{"compound": "La4Ni3Ir", "space_group": "Pm", "method": "r²SCAN", "mean distance from Ir to its 3 nearest neighbours [Å]": 2.432, "mean distance from Ni to its 3 nearest neighbours [Å]": 2.364}